Compound, Symmetry, Case, Functional, Remark, Surface energy per unit area [J m-2]
Ga2AlNAs2, Imm2, "(100) surface, 3.7 Å film", PBE, doubtful: it includes the strain energy of another functional's geometry, 0.50
trigonal InGaNSb(112̄0), "P3m1, no. 156", 5.8 Å film, MACE-MPA-0 (machine-learned potential), -, 0.35
GeSb, Fm-3m, "(001) surface, 14.3 Å film", LDA, -, 0.48
hexagonal MoC(101̄0), "P6₃/mmc, no. 194", 5.0 Å film, PBEsol, -, 2.65
tetragonal ordered CdSe₀.₄Te₀.₆(100), "I4̄m2, no. 119", 9.0 Å film, PET-OMAD-S (machine-learned potential), -, 0.27
trigonal ordered ZnS₀.₅Te₀.₅(112̄0), "P3m1, no. 156", 8.1 Å film, rSCAN, doubtful: it includes the strain energy of another functional's geometry, 0.19
C40 NbSi₂(0001), -, 10.9 Å film, LDA, doubtful: it includes the strain energy of another functional's geometry, 2.62
FeSi-type RuSi(001), -, 7.0 Å film, LAK, doubtful: it includes the strain energy of another functional's geometry, 2.04
orthorhombic CrMn₂Se₃(100), "Immm, no. 71", 7.4 Å film, PBEsol, -, 0.81
Cs2SiF6, Fm-3m, "(110) surface, 6.3 Å film", PET-MAD-S 1.6 (machine-learned potential), -, 0.21
MoRu, P-6m2, "(11-20) surface, 8.2 Å film", PBEsol, -, 2.97
hexagonal Mn₂BiAs(112̄0), "P6̄m2, no. 187", 5.7 Å film, PBEsol, -, 1.10
monoclinic RbSO₂F(001), "P2₁/m, no. 11", 13.6 Å film, PBEsol, -, 0.07
wurtzite CdS(101̄0), "P6₃mc, no. 186", 7.1 Å film, revPBE+D3(BJ), doubtful: it includes the strain energy of another functional's geometry, 0.59
tetragonal RuCoAl₂(110), "P4/mmm, no. 123", 10.3 Å film, SevenNet-l3i5 (machine-learned potential), -, 2.10
millerite (NiS), "R3m, no. 160", "(112̄0) surface plane, 9.4 Å film", r2SCAN, doubtful: it includes the strain energy of another functional's geometry, 0.68
monoclinic IrRh₅(100), "C2/m, no. 12", 13.3 Å film, RPBE, doubtful: it includes the strain energy of another functional's geometry, 1.94
beta-SbO₂(001), "C2/c, no. 15", 11.8 Å film, PBE+rVV10L, doubtful: it includes the strain energy of another functional's geometry, 1.32
trigonal ordered Mg₀.₅Cd₀.₅Te(112̄0), "P3m1, no. 156", 6.8 Å film, PET-OMat-S+D3(BJ) (machine-learned potential), -, 0.40
L10 NiCu, P4/mmm, "(110) surface, 14.0 Å film", PBEsol, -, 2.26
fcc Yb, Fm-3m, "(001) surface, 10.7 Å film", PBEsol, doubtful: it includes the strain energy of another functional's geometry, 0.64
monoclinic AlBN₂(010), "Cm, no. 8", 5.4 Å film, PBEsol, -, 1.64
rhombohedral ordered AlAs₀.₅Sb₀.₅(112̄0), "R3m, no. 160", 6.3 Å film, LDA, doubtful: it includes the strain energy of another functional's geometry, 0.82
orthorhombic ScZr₃Si₄(100), "Imm2, no. 44", 9.5 Å film, PBE, -, 2.17